Crystal; Space group; Case; Method; Remark; Electron effective mass [m_0]
VTa3O10; #6; (001)-plane biaxial strain: +3%, cell clamped out of plane; r²SCAN; doubtful; 3.91
SnGeC14; #115; -; TPSS; -; 0.41